Mo2 S3 Se3 W1 (Cm, No. 8), atomically thin sheet, thickness 1 layer | PBE+D3(BJ) (remark: doubtful) | VBM depth below vacuum 5.4 eV
ScSbSe2Te, sheet | DFT (LDA) (remark: doubtful) | EA 4.1 eV
vacancy-ordered double perovskite Cs2WCl6 (Fm-3m), (110) surface, 7.2 Å film | DFT-PBEsol | work function φ 4.2 eV
AuCu3-type LuGa3 | DFT-PBE (remark: doubtful) | average DOS within approximately ±0.4 eV of the Fermi level 0.310 states/eV per atom
ordered Al0.75In0.25Sb (P-43m, No. 215) | PBE+D3 | ΔE_f -0.2 eV per atom
Mo1 P3 Ta1 W1 (P3m1, No. 156), neutral tungsten vacancy defect (Vac_{W}), 24-atom host supercell, chemical potentials taken from the elemental phases | PET-OMat-S (machine-learned potential) | formation energy 1.9 eV
ordered Al0.75Ga0.25N (Pm, No. 6) | PET-MAD-S 1.6 (machine-learned potential) | elastic-constant Debye temperature T_D 827.3 K
zinc-blende gallium(III) antimonide | DFT-PBE | unit-cell parameter a 6.220 Å; vs experimental value: a = 6.09 Å (single crystal, 300 K)
Ge1 Si5 W3 (C2, No. 5) | DFT-PBEsol | theoretical bandgap 0.0 eV
ordered Mg0.5Zn0.5O(11-20) surface (P3m1, No. 156), 4.9-Å-thick slab | DFT-PBE | VBM depth below vacuum 5.7 eV
Hf1 O4 Sn1 (I41/amd, No. 141) | DFT-PBE (remark: doubtful: the cell is unstable against strain in DFT) | elastic constant C11 277.4 GPa | elastic constant C12 98.83 GPa | elastic constant C13 120.1 GPa | elastic constant C33 372.3 GPa | elastic constant C44 54.45 GPa
In5GaSe6, sheet | DFT-PBEsol (remark: doubtful) | VBM depth below vacuum 6.0 eV
L1₁-ordered PtCu(10-10) surface, 4.7-Å-thick slab | PET-OMat-S (machine-learned potential) | surface energy per unit area 1.8 J/m²
As2 B1 In2 P1 (I-4m2, No. 119), iron dopant on a boron site (Fe_{B}), substituted fraction x = 1/5 | DFT-PBE | unit-cell parameter a 3.969 Å | unit-cell parameter c 17.54 Å | mean dopant-site bond length (CN = 4) 2.482 Å | ΔV_atom/V_atom 1.653 %
Br3 Cl1 Fe1 Mg1, atomically thin sheet | LAK | max. atomic spin moment m_s 3.600 μ_B
CsCaH3 (caesium calcium hydride) (R-3m, No. 166), sodium dopant on a calcium site (Na_{Ca}), at a (111) biaxial strain of -1% (ordered structure's axes), site fraction 1/7 | DFT-r2SCAN | substitutional energy 3.9 eV
Cd3 Mg1 O6 Zn2 (Cm, No. 8) | DFT-PBEsol | mass per unit volume 7.090 g/cm3 | average nearest-neighbor distance 2.130 Å | unit-cell parameter a 10.05 Å | b 4.525 Å | unit-cell parameter c 6.328 Å | β angle of the conventional unit cell 106.8 degrees
elemental silicon-I(1 1 1) surface, H-terminated 12.5 Å slab | DFT-PBE | VBM depth below vacuum 4.8 eV
Si5GeN8 (Pm), neutral N vacancy (site 2 of 8), 28-atom cell | rSCAN | total magnetic moment per cell 1 μ_B | max. atomic spin moment m_s 0.236 μ_B
hexagonal germanium oxide(0001) surface, 7.6-Å-thick slab | DFT-PBEsol | surface energy per unit area 0.8 J/m²
ordered Sc0.8Al0.2N (C2/m, No. 12) | PET-OMAD-S (machine-learned potential) (remark: without LO-TO splitting) | highest phonon wavenumber at q = 0 (without LO–TO splitting) 663 cm^-1
InGaAl2N4 (P3m1), (11-20) surface, 4.9 Å film | AM05 (remark: doubtful: it includes the strain energy of another functional's geometry) | surface energy per unit area 1.8 J/m²
TiNbO4 (Pnc2), (010) surface, 9.3 Å film | DFT-PBE (remark: doubtful: it includes the strain energy of another functional's geometry) | surface energy per unit area 1.2 J/m²
AgBiS2 (silver bismuth sulphide) (R-3m, No. 166), neutral silver-on-bismuth antisite defect (Ag_{Bi}), supercell size: 28 atoms | DFT-PBE | average outward breathing displacement of the defect's nearest neighbours -0.047 Å | largest host-atom relaxation distance 0.365 Å
Mg1 O2 Pb1 (P4mm, No. 99), atomically thin sheet, 2L | HSE06@PBE | theoretical minimum direct energy gap 3.293 eV
Al1 In1 O3 (R3m, No. 160) | DFT-PBEsol | G_Hill 88.57 GPa | Young's modulus (Voigt–Reuss–Hill average) 231.1 GPa | elastic constant C11 302.9 GPa | elastic constant C12 156.4 GPa | elastic constant C13 132.1 GPa
Hf1 N3 Nb1 Ti1(0 1 0) surface (Imm2, No. 44), 4.4-Å-thick slab | DFT-r2SCAN | work function φ 2.6 eV
InBi (indium monobismuthide) (F-43m, No. 216), (1 1 0) surface plane, 9.7-Å-thick slab | DFT-PBE | EA 4.0 eV
C40 niobium digermanide | DFT-PBE | ΔE_f -0.3 eV per atom; vs experimental value: formation enthalpy -87.1 kJ/mol (hexagonal, 298 K, derived from disproportionation temperature and thermodynamic data)
BC8 germanium(1 1 0) surface, H-terminated 10.0 Å slab | SevenNet-0 (machine-learned potential) | γ (relative to bulk and molecular H2) 0.106 J/m²
tetragonal zirconium oxide | mBJ | theoretical largest energy gap near the Fermi level 4.965 eV | theoretical HOMO-LUMO energy gap ΔE_HL 4.965 eV; vs experimental value: band gap 5.8 eV (tetragonal)
Al4HfZrC5 (R3m) | DFT-PBEsol | ΔE_f -0.4 eV per atom